DFT results

Ba$_{2}$SrCu$_{3}$As$_{3}$ (space group R32), +1% uniaxial strain along [11-20], other dimensions held / DFT (r2SCAN) / calculated bandgap energy: 0.00 eV
Ti$_{5}$Co$_{3}$ (space group P4/mmm), at 12 GPa / MEAM (force field) (remark: doubtful: it relaxed to a cell whose proportions differ from the given one's by over 8%) / volume per atom: 12.8 Å³ per atom